Calculated properties

Formula  Symmetry  Method  Total magnetic moment per atom [μB/atom]
Cd1 Cl8 Cu3  C2/m, No. 12  r²SCAN+rVV10  0.00
ludwigite-type MgFe2O2(BO3)  -  r²SCAN+U  0.00
Rb2LiCrO4  Fddd  r²SCAN+U  0.00
Fe1 La1 Ni1 Si2  I-4m2, No. 119  r2SCAN  0.00
Au1 F12 Sb2  P-1, No. 2  r²SCAN+rVV10  0.00
Na2TlIrF8  Cmmm  r2SCAN  0.00
Al1 As1 Ni6  P4/mmm, No. 123  r2SCAN  0.00
Co3PtTe8  C2/m  r²SCAN+rVV10  0.00
In1 Mg2 O6 W1  P1, No. 1  r²SCAN+U  0.10
Pb2MgFeO6  R3  r²SCAN+U  0.00
Ca8 Ga1 Mg2  C2/m, No. 12  r2SCAN  0.04
VMoTeSe3  P3m1  r²SCAN+rVV10  0.17